BaSb₂ [No. 11] | r2SCAN | magnetization M 0.00 μB per atom
TaRh₆In₅ [No. 65] | LDA | magnetization M 0.00 μB per atom
Mg₃Mn₂O₇ [No. 36] | r²SCAN+U | magnetization M 0.50 μB per atom
BaCeO3 [Pnma] | r2SCAN | magnetization M 0.00 μB per atom
Sc₃Te₄ [No. 160] | vdW-DF3-opt2 | magnetization M 0.00 μB per atom
Ge₄SeS₃ [No. 2] | r²SCAN+D4 | magnetization M 0.00 μB per atom
Mn₂OF₃ [No. 74] | r²SCAN+U | magnetization M 1.50 μB per atom
Bi₁₆O₂₅ [No. 121] | r²SCAN+rVV10 | magnetization M 0.05 μB per atom